Calculated properties

crystal & case & functional & remark & result \\
\hline
S substituting for Si at the coincidence interface of tetragonal MoSi2(110) with N-terminated WC-type TaN(0001) & most stable site, one solute atom per 0.71 nm², matched at 4:9 surface cells, rotated by 0.1°, TaN strained by 2.8% and 2.5% & DFT (r2SCAN) & an idealized interface, with no sites tried inside the TaN & shortest S-Mo distance from the solute 2.52 angstrom; shortest S-Si distance from the solute 2.59 angstrom; net Bader charge of the S solute -0.84 e; Voronoi volume of the S solute 17.0 Å3 \\
S at a Σ = 11 (332)[1$\bar{1}$0] symmetric tilt GB in body-centred cubic Mo & most stable site, one solute atom per 0.93 nm² & DFT (r2SCAN) & - & shortest S-Mo distance from the solute 2.27 angstrom; net Bader charge of the S solute -1.18 e; Voronoi volume of the S solute 13.1 Å3 \\